Simulation summary

## aqueous [GeF3(OH)(H2O)2], octahedral, singlet
B3LYP-D4/C-PCM with no outer waters results
smallest bond length between Ge and F: 1.790 Å
greatest distance from Ge to a bonded F atom: 1.805 Å
Ge–O distance to the hydroxido ligand: 1.801 Å
shortest germanium–water bond length: 2.063 Å
maximum Ge–O distance to coordinated water: 2.072 Å